DFT results

Crystal & Method & Interface energy [J/m²] \\
\hline
interface between TiN and Cd$_{2}$SeTe(110) & r²SCAN & 1.63 \\